(11-20) GaAlN2 surface (P3m1), film thickness 6.3 Å by PBE -> computed band gap E_g 2.31 eV